| formula | system | theory | remark | piezoelectric modulus e33 [C/m²] | piezoelectric modulus e31 [C/m²] | piezoelectric modulus e15 [C/m²] | e31,f [C/m²] |
|---|---|---|---|---|---|---|---|
| w-GaN:La with La at 8.33% of cation sites | (0001) film, +3% biaxial strain, one Ga44La4N48 SQS, single-domain | LDA | not checked against measurements | 1.36 | -0.24 | -0.21 | -0.66 |